formula, symmetry, case, functional, "nearest-neighbor distance of Zn at the dislocation core, charge state +1 [angstrom]", Löwdin charge on Zn at the dislocation core in charge state +1 [e], "distance from the dislocation core center to the most stable site, q = +1 [angstrom]", "percentage excess in Voronoi volume, in the pristine core, at its preferred site in charge state +1 [%]"
GaN, P63mc, "Zn on Ga's site at the threading edge (a-type) dislocation, Burgers vector 1/3⟨11-20⟩, line along [0001], glide plane (1-100), core structure: 5/7 ring, one defect per 10.4 Å of line", r²SCAN, 1.88, 1.46, 1.4, 13.2